- SiH2Cl2 adsorbed on bare WC(0001), ending in W, coverage 1.14 per nm², intact: rev-vdW-DF2 (remark: at best metastable, as a reacted form is lower in r2SCAN+rVV10) shortest bond from adsorbate Si to surface W 2.51 Å